Simulation summary

Task: estimate the DFT-r2SCAN result for face-centered cubic technetium.
Answer: density of states within about 0.4 eV of the Fermi level 1.028 states/eV per atom

Task: estimate the PBEsol+D3(BJ) result for In6Al4As8SbP (space group P1).
Answer: electron effective mass 0.04 electron masses

Task: estimate the DFT-HSE06 result for high quartz (silicon(IV) oxide).
Answer: computed band gap 7.42 eV
In experiments on SiO2 (quartz, P3121), the band gap is 9.0 eV (approximate).

Task: estimate the DFT-PBE result for monoclinic C4HfMoZr2 (space group Cm, no. 8).
Answer: density of states within about 0.2 eV of the Fermi level 0.360 states/eV per atom

Q: What does DFT-PBE give for the (001) surface of ZrTi2N3 (space group Immm) (9.3 Å film)?
A: The density of states within about 0.2 eV of the Fermi level is 0.372 states/eV per atom.

Q: What does PBE+D3(BJ) give for BiSbSTe2 (space group C2/m)?
A: The lattice constant a is 19.59 Å, the lattice constant b is 4.193 Å, the lattice constant c is 7.277 Å, the density is 6.921 g/cm³, the mean distance to the nearest neighbour is 2.952 Å and the β of the conventional cell is 97.04 °.

Task: estimate the r²SCAN+rVV10 result for orthorhombic Mo2Sn6W (space group C222, no. 21) (remark: doubtful: it includes the strain energy of another functional's geometry).
Answer: formation energy 0.27 eV per atom

Task: estimate the DFT-PBEsol result for the (11-20) surface of ScInAl2N4 (space group P3m1) (8.3 Å film).
Answer: mean distance to the nearest neighbour 1.931 Å, distance between the film's outermost nuclei 7.070 Å and shortest distance between two atoms 1.791 Å

Q: What does DFT-PBE give for a tetragonal BaGeMn(100) slab (space group P4/nmm, no. 129) (film thickness 7.9 Å)?
A: The computed band gap is 0.00 eV.

Task: estimate the LAK result for monoclinic Cd4MgO6Zn (space group Cm, no. 8).
Answer: hole mass (harmonic mean over directions) 0.531 m_e

Task: estimate the WC result for tetragonal lithium cobalt dioxide (space group P4/mmm, no. 123).
Answer: magnetic moment 0.59 μB per atom

Q: What does PET-OMAD-S+D3(BJ) (machine-learned potential) give for Bi2Sb2Te3Se3 (space group Pm)?
A: The bulk modulus is 46 GPa.